DFT results

| Formula | Space group | expt. | Functional | Result |
|---|---|---|---|---|
| WC-type MoN | P-6m2 | MoN (hexagonal): density = 9.2 g/cm³ (298 K) | DFT-r2SCAN | density 9.06 g/cm³; energy above competing phases 140 meV/atom; cohesive energy 5.62 eV/atom; states at Fermi level 0.53 per eV per atom |
| Be7PbSn8As16 | I-4 | - | r2SCANh | density 5.40 g/cm³; energy above competing phases 71 meV/atom |
| beta-tin Ge | I4$_{1}$/amd | Ge (Fd-3m): cohesive energy = 377 kJ/mol (heat of atomization); Ge (fcc, Fd-3m): density = 5.32 g/cm³ (293 K) | r2SCAN+rVV10 | density 6.54 g/cm³; cohesive energy 3.74 eV/atom; states at Fermi level 0.35 per eV per atom |
| Mg2ZnO3 | Immm | - | DFT-r2SCAN | density 4.75 g/cm³; energy above competing phases 30 meV/atom; cohesive energy 4.73 eV/atom |
| half-Heusler NbCoSn | - | density = 8.54 g/cm³ (MgAgAs type, X-ray density) | r2SCAN+rVV10 | density 8.69 g/cm³; energy above competing phases -145 meV/atom; cohesive energy 5.40 eV/atom |
| rhombohedral Al$_{4}$C$_{3}$ | - | density = 2.95 g/cm³ (hexagonal, 298 K) | DFT-r2SCAN | density 2.98 g/cm³; energy above competing phases -220 meV/atom; cohesive energy 5.54 eV/atom |
| Na$_{2}$ZnS$_{2}$ | Ibam | - | DFT-r2SCAN | density 2.80 g/cm³; energy above competing phases 10 meV/atom; cohesive energy 3.08 eV/atom |
| BaGa$_{2}$As$_{2}$ | P2$_{1}$/c | BaGa2As2 (phase not stated): density = 5.53 g/cm³ (200 K, calculated from X-ray cell) | DFT-r2SCAN | density 5.44 g/cm³; energy above competing phases -29 meV/atom; cohesive energy 3.49 eV/atom |
| Ni$_{7}$Ga$_{3}$ | C2/m | - | DFT-r2SCAN | density 9.16 g/cm³; energy above competing phases 12 meV/atom; cohesive energy 4.41 eV/atom; states at Fermi level 0.49 per eV per atom |
| Zn$_{5}$Te$_{4}$Se | P3m1 | - | r2SCAN+rVV10 | density 5.64 g/cm³; energy above competing phases 23 meV/atom; cohesive energy 2.68 eV/atom |
| V$_{2}$B$_{3}$ | Cmcm | - | DFT-r2SCAN | density 5.42 g/cm³; energy above competing phases 2 meV/atom; cohesive energy 6.43 eV/atom; states at Fermi level 0.39 per eV per atom |
| BaSrLa$_{4}$O$_{8}$ | Pmc2$_{1}$ | - | DFT-r2SCAN | density 6.22 g/cm³; energy above competing phases 24 meV/atom; cohesive energy 6.45 eV/atom |